First-principles data

Within r2SCAN meta-GGA, In2Ga3P2As3 (space group Imm2) (+1% biaxial strain in the (001) plane) is found to have a lowest zone-center optical phonon frequency (negative if imaginary) of 52.09 cm-1.
Within DFT (PBEsol), Tl3InP2Bi2 (space group C2) (remark: doubtful: differences from other cells or methods may come from unequal k-meshes, smearings or other settings) is found to have a lowest zone-center optical phonon frequency (negative if imaginary) of 13.50 cm-1.
Within rigid-ion Morse (force field), NiAs-type BaO (space group P63/mmc) (-3% biaxial strain in the (11-20) plane) is found to have a lowest zone-center optical phonon frequency (negative if imaginary) of 88.93 cm-1.
Within PBEsol+U, Na2POF5 (space group Imm2) is found to have a lowest zone-center optical phonon frequency (negative if imaginary) of -77.32 cm-1.
GaAlBiSb (space group Cc) (shear strain of +1.5% between the [001] and [010] directions) was studied in r2SCAN meta-GGA, where its lowest zone-center optical phonon frequency (negative if imaginary) equals 48.43 cm-1.
Sc3Sb2Te (space group P-3m1) was studied in HSE06 hybrid DFT, where its lowest zone-center optical phonon frequency (negative if imaginary) equals 91.89 cm-1.
Within PET-OMAD-S (machine-learned potential), MgPbSn2S3Se (space group Pm) is found to have a lowest zone-center optical phonon frequency (negative if imaginary) of 34.97 cm-1.
Within PET-OMAD-S (machine-learned potential), BeHg2Zn2Se5 (space group I-4m2) is found to have a lowest zone-center optical phonon frequency (negative if imaginary) of 26.94 cm-1, a lattice thermal conductivity at 300 K, averaged over x, y and z of 2.171 W/m-K, a lattice thermal conductivity κ⊥ (normal to c) at 300 K of 2.667 W/m-K and an isotropic average of the lattice thermal conductivity tensor at 300 K in the absence of isotopic disorder of 2.199 W/m-K.